SevenNet-l3i5+D3(BJ) (machine-learned potential) gives triclinic LaBN2 (space group P-1) a formation energy per atom of -1.52 eV/atom.
PBE gives the (11-20) surface of hexagonal intermetallic HfAuGa (space group P-6m2) (4.5 Å film) an average nearest-neighbor distance of 2.842 Å, a slab thickness between the outermost nuclei of 2.790 Å and a shortest interatomic distance of 2.818 Å.
PBE gives the (10-10) surface of rhombohedral silver hydrogen difluoride (space group R-3m) (6.7 Å film) an ionization energy of 6.38 eV.
r2SCAN predicts that monoclinic niobium vanadium carbide (Nb4V2C3) (space group C2/m) has a D(E) averaged from about 0.2 eV below to about 0.2 eV above E_F of 0.430 states/eV per atom.
SevenNet-l3i5 (machine-learned potential) gives orthorhombic Pt2GeSi (space group Pmn21) a mean atomic volume of 16.2 Å³ per atom.
In experiments on bulk SiO2 (quartz, P3121), the band gap is 9.0 eV (approximate). r2SCAN predicts that the (110) surface of β-cristobalite silicon(IV) oxide (space group I-42d) (7.1 Å film) has a calculated E_g of 4.29 eV.
HSEsol gives the (010) surface of HfTiO4 (space group P21/m) (5.8 Å film) a calculated smallest valence-to-conduction band gap at the same k-point of 5.769 eV.
HSE06 gives an isolated sheet of rhombohedral diantimony tritelluride (space group R-3m) (2 layers) an ionization energy of 4.82 eV.
r2SCAN gives the (001) surface of elemental silicon-I (21.8 Å film, hydrogen-capped) an ionization energy of 4.95 eV.
r2SCAN predicts that neutral In_Y in monoclinic yttrium scandium indium nitride (Y2Sc3InN6) (space group C2/m) (24-atom cell, from the pure elements) has a formation energy E_f of 4.11 eV.
MACE-MPA-0 (machine-learned potential) gives tetragonal strontium hafnium zirconium oxide (Sr2HfZrO6) (space group I4/m) a formation energy per atom of -3.47 eV/atom.
PBEsol gives the (100) surface of MgSc2V2Cd (space group Cmmm) (5.7 Å film) a vacuum work function of 3.32 eV.
PBEsol gives the (010) surface of Cd3Zn2S5 (space group Cm) (4.0 Å film) a surface energy σ of 0.37 J m⁻².
PBE predicts that the (100) surface of monoclinic intermetallic Ni2Cu5 (space group C2/m) (4.0 Å film) has a surface energy σ of 1.86 J m⁻².
r2SCAN predicts that BaSr3Zr2O8 (space group Amm2) has a calculated density of 5.308 g/cm^3, an average nearest-neighbor distance of 2.193 Å, a unit-cell parameter a of 5.859 Å, a length of lattice vector b of 5.858 Å, a c-axis lattice parameter of 12.95 Å and an average Sr nearest-neighbor distance of 2.451 Å.
PBEsol gives trigonal Sn2Ge3Si7 (space group P3m1) a D(E) averaged from about 0.4 eV below to about 0.4 eV above E_F of 0.117 states/eV per atom.
PBE+D3(BJ) gives the (100) surface of Cu3Ti-type Cu3Sn (4.3 Å film) (remark: doubtful: it includes the strain energy of another functional's geometry) a surface energy σ of 1.40 J m⁻².
When WSi2 (I4/mmm) is measured, the work function is 4.62 eV. rVV10 predicts that the (0001) surface of hexagonal tungsten silicide (4.4 Å film) has a vacuum work function of 4.47 eV.
PBEsol predicts that Y3NbO7 (space group Cmcm) has a formation energy per atom of -3.46 eV/atom.
PBE gives neutral V_Ti (site 1 of 4) in monoclinic HfTi4C2N3 (space group Cm) (30-atom cell) an average displacement of first-nearest-neighbor atoms away from the defect site of 0.098 Å and a maximum displacement of a host atom from its unrelaxed position of 0.123 Å.
PBEsol predicts that Hf substituting for Y in YRh3B (space group R-3m) (1 in 7) (remark: doubtful) has a D(E) averaged from about 0.4 eV below to about 0.4 eV above E_F of 0.498 states/eV per atom.
PBE gives the (111) surface of cubic intermetallic La3Mg (space group Pm-3m) (5.8 Å film) (remark: doubtful: it includes the strain energy of another functional's geometry) a surface energy σ of 0.72 J m⁻².
PBE+D3 gives the (100) surface of orthorhombic In4GaP2As3 (space group Imm2) (4.2 Å film) a calculated smallest valence-to-conduction band gap at the same k-point of 1.312 eV.
PET-OMAD-S (machine-learned potential) gives rhombohedral Ca2SeTe (space group R-3m) a formation energy per atom of -1.84 eV/atom.
HSE06 gives the (11-20) surface of rhombohedral Al2CTe (space group R3m) (7.3 Å film) a calculated smallest valence-to-conduction band gap at the same k-point of 1.585 eV.
PBE predicts that cubic Li4BrCl3 (space group Pm-3m) has a formation energy referenced to the Fm-3m phases of LiBr and LiCl of 12.76 meV atom⁻¹.
PBEsol gives the (111) surface of cubic intermetallic TiAg3 (space group Pm-3m) (9.4 Å film) a vacuum work function of 4.36 eV.
PBEsol gives the (110) surface of TiTaSi4 (space group F222) (6.2 Å film) a D(E) averaged from about 0.2 eV below to about 0.2 eV above E_F of 0.680 states/eV per atom.
r2SCAN+rVV10 gives the (111) surface of L12 TiNi3 (space group Pm-3m) (4.1 Å film) (remark: doubtful: it includes the strain energy of another functional's geometry) a surface energy σ of 2.62 J m⁻².
MS2 predicts that Cl_S in a sheet of moly disulfide (12.5% Cl) (remark: doubtful) has a vacuum work function of 4.14 eV.
rev-vdW-DF2 gives Bi_Ta in rhombohedral TiTaCN (space group R3m) (1 in 7) a D(E) averaged from about 0.4 eV below to about 0.4 eV above E_F of 0.317 states/eV per atom.
LAK gives neutral V_C (site 3 of 3) in rhombohedral Hf2Ti2C3N (space group R3m) (32-atom cell) a D(E) averaged from about 0.4 eV below to about 0.4 eV above E_F of 0.222 states/eV per atom.